SevenNet-l3i5 (machine-learned potential) predicts that an As dopant on a Si site (As_Si) in CaAl2Si2 [P6_3/mmc] (1/12 substitution) has a substitution energy of -0.91 eV. DFT-r2SCAN predicts that Sr5Ga5Bi [P-6m2] has a density of states within about 0.4 eV of the Fermi level of 0.256 states/eV per atom.